Computed values

[r2SCAN+rVV10 with HSE06 band edges] F-43m AlSb(110) on Imma Zn2SnO4(100) [spinel (110)]: VBO (film relative to the substrate) = 2.34 eV, CBO (film relative to the substrate) = 1.08 eV
[r2SCAN+rVV10 with HSE06 band edges] SrZrO3(110) [Pm-3m]/Li2O(111) [Fm-3m] junction: VBO (film relative to the substrate) = -0.686 eV, CBO (film relative to the substrate) = -2.50 eV
[r2SCAN+rVV10 with HSE06 band edges] HfZrO4(001) [P2_1] [ferroelectric hafnia (100)]/ZnGa2S4(100) [I-4] junction: VBO (film relative to the substrate) = -1.77 eV, CBO (film relative to the substrate) = 0.380 eV
[r2SCAN+rVV10 with HSE06 band edges] Si2CN4(100) [Aea2]/BeSiN2(010) [Pna2_1] junction: VBO (film relative to the substrate) = -0.482 eV, CBO (film relative to the substrate) = -1.22 eV
[r2SCAN+rVV10 with HSE06 band edges] Pbca HfO2(001) on Fm-3m Cs2ZrCl6(100), fit 2: VBO (film relative to the substrate) = -2.11 eV, CBO (film relative to the substrate) = -1.03 eV
[r2SCAN+rVV10 with HSE06 band edges] CdTe(110) [F-43m]/Cu3TaTe4(110) [P-43m] junction: VBO (film relative to the substrate) = -0.402 eV, CBO (film relative to the substrate) = -0.743 eV
[r2SCAN+rVV10 with HSE06 band edges] Fdd2 PtF4(100) on R-3m Sb2Te3(0001): VBO (film relative to the substrate) = -2.23 eV, CBO (film relative to the substrate) = 0.862 eV
[r2SCAN+rVV10 with HSE06 band edges] SrF2(110) [Fm-3m]/SrZrO3(001) [Pnma] junction: VBO (film relative to the substrate) = -3.37 eV, CBO (film relative to the substrate) = 0.394 eV
[r2SCAN+rVV10 with HSE06 band edges] Pnma BaI2(100) on Fm-3m SrO(100): VBO (film relative to the substrate) = -2.11 eV, CBO (film relative to the substrate) = -2.99 eV
[r2SCAN+rVV10 with HSE06 band edges] Mg4Ta2O9(0001) [P-3c1]/BN(111)A [F-43m] junction, coincidence cell 2: VBO (film relative to the substrate) = -1.65 eV, CBO (film relative to the substrate) = -1.55 eV
[r2SCAN+rVV10 with HSE06 band edges] KCl(100) [Fm-3m]/GaSb(100) [F-43m] junction: VBO (film relative to the substrate) = -4.21 eV, CBO (film relative to the substrate) = 1.77 eV
[r2SCAN+rVV10 with HSE06 band edges] P-4m2 InGaSb2(100) [zincblende (110)] on F-43m SiGe(110): VBO (film relative to the substrate) = 0.0127 eV, CBO (film relative to the substrate) = -0.883 eV
[r2SCAN+rVV10 with HSE06 band edges] Sr3BiN(110) [Pm-3m]/AgI(110) [F-43m] junction: VBO (film relative to the substrate) = 2.23 eV, CBO (film relative to the substrate) = 0.677 eV
[r2SCAN+rVV10 with HSE06 band edges] GaN(111)B [F-43m]/MoSe2(0001) [P6_3/mmc] junction, coincidence cell 2: VBO (film relative to the substrate) = -0.254 eV, CBO (film relative to the substrate) = 1.35 eV
[r2SCAN+rVV10 with HSE06 band edges] Bi2Te3(0001) [R-3m]/KPrO2(0001) [R-3m] junction (remark: 4f levels left out): VBO (film relative to the substrate) = -0.393 eV, CBO (film relative to the substrate) = -5.16 eV
[r2SCAN+rVV10 with HSE06 band edges] Sr4As2O(001) [I4/mmm]/SrZrO3(100) [Pm-3m] junction: VBO (film relative to the substrate) = 3.04 eV, CBO (film relative to the substrate) = -0.0591 eV
[r2SCAN+rVV10 with HSE06 band edges] R-3c Al2O3(0001) on Pnma Sb2Se3(100): VBO (film relative to the substrate) = -0.903 eV, CBO (film relative to the substrate) = 5.95 eV
[r2SCAN+rVV10 with HSE06 band edges] Pna21 BiInO3(010) on R-3 Ba2BiSbO6(11-20): VBO (film relative to the substrate) = -0.764 eV, CBO (film relative to the substrate) = 0.373 eV
[r2SCAN+rVV10 with HSE06 band edges] Sr2TiO4(001) [I4/mmm]/LaSF(001) [P4/nmm] junction, coincidence cell 3: VBO (film relative to the substrate) = -0.155 eV, CBO (film relative to the substrate) = 1.03 eV
[r2SCAN+rVV10 with HSE06 band edges] P42/mnm CoF2(110) on Pmn21 Ag3PS4(100): VBO (film relative to the substrate) = -0.883 eV, CBO (film relative to the substrate) = 1.79 eV
[r2SCAN+rVV10 with HSE06 band edges] InOF(101) [Fddd]/GeTe(11-20) [R3m] junction: VBO (film relative to the substrate) = -3.43 eV, CBO (film relative to the substrate) = -0.991 eV
[r2SCAN+rVV10 with HSE06 band edges] Ba2PCl(10-14) [R-3m]/PbSe(110) [Fm-3m] junction: VBO (film relative to the substrate) = -0.488 eV, CBO (film relative to the substrate) = 1.02 eV
[r2SCAN+rVV10 with HSE06 band edges] Ca4Sb2O(001) [I4/mmm]/TmN(100) [Fm-3m] junction (remark: 4f levels left out): VBO (film relative to the substrate) = 0.586 eV, CBO (film relative to the substrate) = 1.01 eV
[r2SCAN+rVV10 with HSE06 band edges] YScO3(001) [Pnma]/Si(100) [Fd-3m] junction, coincidence cell 3: VBO (film relative to the substrate) = -3.72 eV, CBO (film relative to the substrate) = 1.46 eV
[r2SCAN+rVV10 with HSE06 band edges] Ga4GeO8(20-1) [C2/m]/MoSe2(0001) [P6_3/mmc] junction: VBO (film relative to the substrate) = -4.29 eV, CBO (film relative to the substrate) = -1.44 eV
[r2SCAN+rVV10 with HSE06 band edges] GaSb(111)A [F-43m]/Ge2Sb2Te5(0001) [P-3m1] junction: VBO (film relative to the substrate) = 0.441 eV, CBO (film relative to the substrate) = 0.723 eV
[r2SCAN+rVV10 with HSE06 band edges] SrF2(110) [Fm-3m]/AlAs(110) [F-43m] junction: VBO (film relative to the substrate) = -6.16 eV, CBO (film relative to the substrate) = 0.927 eV
[r2SCAN+rVV10 with HSE06 band edges] Cu2HgGeS4(001) [I-42m]/GaAs(110) [F-43m] junction, coincidence cell 2: VBO (film relative to the substrate) = -0.265 eV, CBO (film relative to the substrate) = -0.487 eV
[r2SCAN+rVV10 with HSE06 band edges] Gd2O3(110) [Ia-3]/MgS(100) [Fm-3m] junction (remark: 4f levels left out): VBO (film relative to the substrate) = -2.13 eV, CBO (film relative to the substrate) = -0.570 eV
[r2SCAN+rVV10 with HSE06 band edges] B6As(10-11) [R-3m]/CaTe(100) [Fm-3m] junction: VBO (film relative to the substrate) = 0.174 eV, CBO (film relative to the substrate) = 1.54 eV
[r2SCAN+rVV10 with HSE06 band edges] MgV2O6(001) [C2/m]/Si(110) [Fd-3m] junction: VBO (film relative to the substrate) = -2.86 eV, CBO (film relative to the substrate) = 0.00982 eV
[r2SCAN+rVV10 with HSE06 band edges] Sr2ZnN2(001) [I4/mmm]/MoS2(0001) [P6_3/mmc] junction: VBO (film relative to the substrate) = 0.691 eV, CBO (film relative to the substrate) = 0.866 eV